## SnSiGe₂O₈ (space group #10)
r2SCAN+D3(BJ) results
remark: doubtful: the differences between the cells may be largely numerical noise or rounding
mean electron mass: 0.26 m_e

## MgHfO₃ (space group #99)
GGA-PBEsol results
mean electron mass: 0.40 m_e

## ZrPtS4 (space group C2/m), +1.6% uniaxial strain along [001], other dimensions held
optB88-vdW results
mean electron mass: 0.40 m_e

## InGa₃Se₄ (space group #156)
PBE+D3(BJ) results
mean electron mass: 0.09 m_e